DFT results

rev-vdW-DF2 run on CO on the Ni/Si-terminated NiSi(010) surface (b < a < c setting) finished: minimum adsorbate–surface C–Ni distance = 1.80 Å, carbon–oxygen bond length in the adsorbate = 1.15 Å
rev-vdW-DF2 run on cyclo[C(CH2CH3)CH2CH2CH2CH] adsorbed on Ni-terminated δ-Ni2Si(100) (axes b < a < c) finished: minimum adsorbate–surface C–Ni distance = 2.08 Å, longest C-C bond length in the adsorbate = 1.54 Å
rev-vdW-DF2 run on CH3N(CH3)CH2C(CH3)O on Al/Ni-terminated NiAl(110) finished: minimum adsorbate–surface C–Ni distance = 1.97 Å, minimum adsorbate–surface O–Al distance = 1.94 Å, minimum adsorbate–surface N–Al distance = 2.18 Å, longest C-C bond length in the adsorbate = 1.53 Å, carbon–oxygen bond length in the adsorbate = 1.49 Å, longest C-N bond length in the adsorbate = 1.50 Å
vdW-DF2 run on CF2 adsorbed on bare Ni(111), coverage 1.20 per nm², intact finished: shortest C-Ni bond length between adsorbate and surface = 1.94 Å